First-principles data

| Formula | System | Method | Remark | Vacuum level difference between the polar faces (positive minus negative) [eV] |
|---|---|---|---|---|
| substrate-free Hf<sub>0.5</sub>Zr<sub>0.5</sub>O<sub>2</sub> film with a thickness of 3 cation layers, cut parallel to the (111) plane of the polar Pca21 crystal | [001] polar axis, Hf and Zr on alternating atomic planes, coverage per 45 Å² of 1 OH⁻ (positive face) and 1 H⁺ (negative face) | r²SCAN on r²SCAN+rVV10 geometries | not checked against measurements; sensitive to the arrangement of H | 0.42 |
| a free-standing (001) film of 6 cation layers cut from polar orthorhombic (Pca21) ZrO2 | polar axis c, with 1 × (O replaced by N on the positive face and H⁺ added on the negative face) per 27 Å² cell | r²SCAN+rVV10 | not checked against measurements; sensitive to the arrangement of H | 1.32 |
| substrate-free HfO<sub>2</sub> film with a thickness of 6 cation layers, cut parallel to the (011) plane of the polar Pca21 crystal | spontaneous polarization along c, positive termination takes up 1 OH⁻ and negative termination 1 H⁺, both per 37 Å² | LDA on r²SCAN+rVV10 geometries | not checked against measurements; sensitive to the arrangement of H | 0.99 |